First-principles data

At the r2SCAN level, SrMg5Bi4 [P-3m1] shows a lowest optical phonon at the zone centre (negative if imaginary) of 33.21 cm⁻¹, a mean lattice thermal conductivity at 300 K of 1.149 W/(m K), a lattice thermal conductivity across the c axis at 300 K of 1.126 W/(m K), a lattice thermal conductivity along the c axis at 300 K of 1.195 W/(m K) and a mean lattice thermal conductivity at 300 K with a single isotope of each element of 1.158 W/(m K).